We ran MACE-MPA-0 (machine-learned potential) on rock-salt carborundum (Fm3̄m, #225) and found that its energy relative to the P3m1 structure is 766.0 meV/atom. We ran WC on wurtzite SiGe (P63mc) (remark: doubtful: it includes the strain energy of another functional's geometry) and found that its energy relative to the P3m1 structure is 11.53 meV/atom.